Compound & Symmetry & Method & Remark & Result \\
\hline
Pr-Zn-Sn compound PrZnSn & P6$_3$/mmc & DFT (r2SCAN) & metallic, and in good metals electrons carry most of the heat & bulk modulus divided by modulus of rigidity 1.42; longitudinal sound velocity 4.25 km/s; speed of sound (transverse waves) 2.56 km/s; average sound velocity 2.83 km/s; θ$_D$ 287 K; κ$_L$,min 0.61 W/m·K \\
Y-Mg-Au-Al compound Y$_2$MgAu$_4$Al$_3$ & P$\bar{4}$m2 & DFT (r2SCAN) & - & mean Bader charge on yttrium atoms 1.78 e; mean Bader charge on magnesium atoms 1.55 e; mean Bader charge on gold atoms -2.48 e; mean Bader charge on aluminum atoms 1.60 e \\